ZrHf$_2$CN$_2$ (Pm); DFT-r2SCAN (remark: doubtful: it includes the strain energy of another functional's geometry); energy relative to the composition-weighted average of Hf$_2$ZrN$_3$ and Hf$_2$ZrC$_3$ in their P2/m forms -45.19 meV per atom